Computed values

bare Ta(110), surface Ta atom (bonded to H and 10 Ta, and to Si of the adsorbate; 0.1 Å above the adsorbate-free surface's top heavy atom) beside reacted SiH(NMe2)3 (split into C6H18N3Si (on Ta) and H (on Ta)), coverage 0.81 per nm² by r²SCAN+rVV10 (remark: other products may be lower) -> interatomic distance between bonded Ta and H atoms 1.98 Å, shortest Ta-Ta bond distance 2.82 Å, longest Ta–Ta bond length 3.33 Å, substrate–adsorbate bond distance d(Ta–Si) 2.66 Å